DFT results

Al(Me-amd)(CH3)2 adsorbed on Al/Cu-terminated θ-CuAl2(101), Me-amd: N,N'-dimethylacetamidinate | rev-vdW-DF2 | minimum bond length from adsorbed-species aluminum to surface copper 2.54 Å | minimum bond length from adsorbed-species nitrogen to surface aluminum 1.92 Å | d(Al–C) in the adsorbate 1.99 Å | d(Al–N) in the adsorbate 1.99 Å | maximum C-N bond length within the adsorbate 1.47 Å | r(C–C) within the adsorbate 1.50 Å